Simulation summary

At the RPBE + dilute-defect thermodynamics level, off-center substitutional Al at the La site in intermetallic Al2La (No. 227) (remark: not checked against measurements) shows an effective defect formation energy in the stoichiometric compound at low temperature of 1.62 eV. At the r2SCAN + dilute-defect thermodynamics level, a Lu_i center in LuSi (lutetium silicide) (No. 63) (remark: not checked against measurements) shows an effective defect formation energy in the stoichiometric compound at low temperature of 6.83 eV. At the r2SCAN + dilute-defect thermodynamics level, a V_Si center in TiSi2 (titanium silicide) (No. 63) (Si site, Wyckoff 4c, nearest neighbor Si, d_NN = 2.38 Å) (remark: not checked against measurements) shows an effective defect formation energy in the stoichiometric compound at low temperature of 0.88 eV. At the RPBE + dilute-defect thermodynamics level, Si vacancy in HfSi (Pnma) (remark: not checked against measurements) shows an effective defect formation energy in the stoichiometric compound at low temperature of 1.95 eV. At the r2SCAN + dilute-defect thermodynamics level, interstitial Ni in Ni2Si (Pnma) (remark: not checked against measurements; a host atom left its site as it relaxed; may depend on the cell's size) shows an effective defect formation energy in the stoichiometric compound at low temperature of 3.43 eV. According to RPBE + dilute-defect thermodynamics, a Si_V center in VSi2 (vanadium silicide) (No. 180) (remark: not checked against measurements) has an effective defect formation energy in the stoichiometric compound at low temperature of 3.20 eV. At the PBEsol + dilute-defect thermodynamics level, Os on Al's site in OsAl (Pm-3m) (remark: not checked against measurements; it's magnetic in only some functionals) shows an effective defect formation energy in the stoichiometric compound at low temperature of 1.07 eV. At the PBEsol + dilute-defect thermodynamics level, an Al_i center in intermetallic Zr4Al3 (No. 191) (remark: not checked against measurements; a host atom left its site as it relaxed) shows an effective defect formation energy in the stoichiometric compound at low temperature of 4.08 eV. At the PBEsol + dilute-defect thermodynamics level, a V_Cu center in intermetallic CuAl (No. 12) (4i Wyckoff site of Cu, closest atom Al at a distance of 2.49 Å, unit cell with β = 125°) (remark: not checked against measurements) shows an effective defect formation energy in the stoichiometric compound at low temperature of 0.42 eV. According to r2SCAN + dilute-defect thermodynamics, a Si_i center in Pt2Si (platinum silicide) (No. 139) (remark: not checked against measurements) has an effective defect formation energy in the stoichiometric compound at low temperature of 3.16 eV. At the r2SCAN + dilute-defect thermodynamics level, Zr on Si's site in ZrSi2 (Cmcm) (the 4c Si site whose nearest neighbor is Si at 2.60 Å) (remark: not checked against measurements) shows an effective defect formation energy in the stoichiometric compound at low temperature of 4.94 eV. According to RPBE + dilute-defect thermodynamics, Si vacancy in Ta2Si (I4/mcm) (remark: not checked against measurements) has an effective defect formation energy in the stoichiometric compound at low temperature of 2.42 eV. At the RPBE + dilute-defect thermodynamics level, Al vacancy in Al2Ti (Cmmm) (the 4j Al site, with the a axis shorter than b) (remark: not checked against measurements) shows an effective defect formation energy in the stoichiometric compound at low temperature of 2.08 eV. At the r2SCAN + dilute-defect thermodynamics level, a Pt_Al center in intermetallic Pt2Al3 (No. 164) (Al 1a site) (remark: not checked against measurements) shows an effective defect formation energy in the stoichiometric compound at low temperature of 2.94 eV. At the r2SCAN + dilute-defect thermodynamics level, a Si_i center in RhSi (rhodium silicide) (No. 62) (remark: not checked against measurements; may not be converged with the cell's size; may depend on the cell's size) shows an effective defect formation energy in the stoichiometric compound at low temperature of 2.78 eV. According to PBEsol + dilute-defect thermodynamics, Si on Pd's site in PdSi (Pnma) (remark: not checked against measurements) has an effective defect formation energy in the stoichiometric compound at low temperature of 1.60 eV. At the RPBE + dilute-defect thermodynamics level, a V_Ni center in intermetallic Ni5Al3 (No. 65) (Ni site at Wyckoff position 4e, cell with a < b) (remark: not checked against measurements) shows an effective defect formation energy in the stoichiometric compound at low temperature of 1.09 eV. At the r2SCAN + dilute-defect thermodynamics level, a V_Si center in Ru2Si (ruthenium silicide) (No. 62) (remark: not checked against measurements) shows an effective defect formation energy in the stoichiometric compound at low temperature of 2.82 eV. According to PBEsol + dilute-defect thermodynamics, an Al_Zr center in intermetallic Zr3Al (No. 221) (remark: not checked against measurements) has an effective defect formation energy in the stoichiometric compound at low temperature of 0.87 eV. At the RPBE + dilute-defect thermodynamics level, Zr on Al's site in Al3Zr (Pm-3m) (remark: not checked against measurements) shows an effective defect formation energy in the stoichiometric compound at low temperature of 0.80 eV. At the PBEsol + dilute-defect thermodynamics level, Al vacancy in Al8Mo3 (C2/m) (the 4i Al site whose nearest neighbor is Al at 2.68 Å, cell with β = 101°) (remark: not checked against measurements) shows an effective defect formation energy in the stoichiometric compound at low temperature of 2.28 eV. At the r2SCAN + dilute-defect thermodynamics level, a Sc_Al center in intermetallic Al2Sc (No. 227) (remark: not checked against measurements) shows an effective defect formation energy in the stoichiometric compound at low temperature of 1.59 eV. At the PBEsol + dilute-defect thermodynamics level, Al vacancy in Al3Ta (I4/mmm) (the 2b Al site, D022 structure) (remark: not checked against measurements) shows an effective defect formation energy in the stoichiometric compound at low temperature of 1.49 eV. According to RPBE + dilute-defect thermodynamics, a V_Ca center in intermetallic Al4Ca (No. 139) (remark: not checked against measurements) has an effective defect formation energy in the stoichiometric compound at low temperature of 0.55 eV.